| Formula | Symmetry | Method | Energy of formation [eV per atom] | observed |
|---|---|---|---|---|
| BaIn2O4 | Fd-3m | r²SCAN+rVV10 | -2.2 | - |
| Ta2V3Co | P63/mmc | DFT-r2SCAN | -0.2 | - |
| lead difluoride | C2/m | DFT-PBE | -2.3 | PbF2 (phase not stated): formation enthalpy -664 kJ/mol (298 K) |
| antifluorite dilithium selenide | - | DFT-r2SCAN | -1.4 | formation enthalpy -96 kcal/mol (298 K) |
| NaUOsO₆ | P2₁ | DFT-r2SCAN | -2.2 | - |
| CoCrHTeO₆ | Pc | r²SCAN+U | -1.5 | - |
| CrTiO₂(OH)₃ | Cm | r²SCAN+rVV10 | -2.1 | - |
| Mn2RuGa | F-43m | DFT-r2SCAN | -0.3 | - |
| Zn2MnI6 | P2/c | r²SCAN+U+rVV10 | -0.7 | - |
| C38-type manganese aluminum germanide | - | DFT-r2SCAN | -0.2 | - |
| TlLaOSe | P3̄m1 | DFT-r2SCAN | -2.3 | - |
| nickel(III) oxyhydroxide | C2/c | r²SCAN+U | -1.0 | NiO(OH) (phase not stated): formation enthalpy -391.2 kJ/mol (298 K) |
| BaTb₂NiO₅ | Immm | r²SCAN+rVV10 | -3.1 | - |
| NaBiTc2O6 | R32 | DFT-HSE06 | -1.5 | - |
| K₂PtH₄ | P4₂/mnm | DFT-r2SCAN | -0.5 | - |
| tantalum monoboride | Pnma | DFT-PBE | -0.8 | - |
| TlIrSe₂ | R3̄m | DFT-r2SCAN | -0.4 | - |
| ordered IrSeBr₀.₅Cl₀.₅ | Pmm2 | r²SCAN+rVV10 | -0.4 | - |
| FePdPt | Imm2 | DFT-r2SCAN | -0.2 | - |
| baddeleyite titanium(IV) oxide | - | r²SCANh | -3.3 | TiO2 (phase not stated): formation enthalpy -944.7 kJ/mol (298 K) |
| MnSc2GaO6 | R3m | DFT-r2SCAN | -2.9 | - |
| Cs₂AgGaBr₆ | R3̄m | r²SCAN+rVV10 | -1.3 | - |
| CsYHgTe₃ | Cmcm | HSEsol | -1.2 | - |
| LiMnRuBr₆ | P3̄1c | r²SCAN+U+rVV10 | -0.9 | - |